Computed values

Q: What does PBEsol give for rhombohedral Sr3Ga2O6 (R-3c, No. 167)?
A: The K0 is 73 GPa.

Task: estimate the LDA result for trigonal Hf2NbS3Te3 (P3m1, No. 156) (-3% biaxial (0001) strain at constant perpendicular cell length).
Answer: DOS near EF (about ±0.2 eV) 0.517 states/eV per atom

Q: What does PBEsol+SOC give for B2 RuAl (Pm-3m) (+1.6% biaxial strain in the (110) plane, other dimensions held)?
A: The DOS near EF (about ±0.2 eV) is 0.809 states/eV per atom and the ⟨vF⟩ is 5.382 10⁵ m/s.

Task: estimate the r2SCAN result for hexagonal Ti6GaSi (P-6m2, No. 187).
Answer: R(589 nm) 56.90 %, n(589 nm) 3.578, extinction coefficient at 589 nm 3.500, n(193 nm) 1.996 and extinction coefficient at 193 nm 2.311

Task: estimate the GFN1-xTB (tight binding) result for orthorhombic ordered Si0.75Ge0.25C (Amm2, No. 38) (at 6 gigapascals).
Answer: volume per atom 11.7 Å3/atom

Task: estimate the PBEsol result for orthorhombic Cu3AsS3Se (Ama2, No. 40).
Answer: heat of formation -0.21 eV atom⁻¹

Task: estimate the r2SCAN+rVV10 result for Ac2SeTeF2 (P-3m1).
Answer: me* 0.34 m_e

Task: estimate the PET-OMAD-S (machine-learned potential) result for rhombohedral InAl3PSb3 (R3m, No. 160).
Answer: Voigt–Reuss–Hill shear modulus 27.42 GPa, Hill-averaged Young's modulus 70.17 GPa, C11 95.90 GPa, C12 34.40 GPa, C13 29.02 GPa and C33 100.7 GPa

Task: estimate the PBEsol result for tetragonal TlLiZnS2 (I-4m2, No. 119).
Answer: heat of formation -0.79 eV atom⁻¹

Q: What does PBEsol give for tetragonal Zr5Mn4Ru (P4/mmm, No. 123)?
A: The heat of formation is -0.18 eV atom⁻¹.

Q: What does r2SCAN give for monoclinic NiSb2Se6 (C2/m, No. 12)?
A: The DOS near EF (about ±0.2 eV) is 0.423 states/eV per atom.

Q: What does r2SCAN give for tetragonal KCrF2Cl2 (P4/mmm, No. 123) (in the KTiF2Cl2 lattice)?
A: The nearest-neighbor distance averaged over all atoms is 2.313 Å and the ⟨d⟩ from the Cr site to its 4 NNs is 1.959 Å.

Task: estimate the PBEsol result for orthorhombic RhNi6Cu5 (Immm, No. 71).
Answer: magnetic moment 0.18 μ_B/atom

Q: What does r2SCAN give for trigonal Ni2CuIn2 (P-3m1, No. 164) (-3% (0001) biaxial strain)?
A: The DOS near EF (about ±0.2 eV) is 0.554 states/eV per atom, the E_strained − E_unstrained is 19.08 meV atom⁻¹ and the ⟨σ∥⟩ (tension positive) is -6.073 GPa.

Task: estimate the LDA result for MoCo4Pt (F-43m) (+1% biaxial strain in the (001) plane).
Answer: E_strained − E_unstrained 3.621 meV atom⁻¹ and ⟨σ∥⟩ (tension positive) 4.883 GPa

Task: estimate the r2SCAN result for rhombohedral CoWF6 (R-3, No. 148) (in the CoCrF6 lattice).
Answer: nearest-neighbor distance averaged over all atoms 1.966 Å and ⟨d⟩ from the W site to its 6 NNs 1.962 Å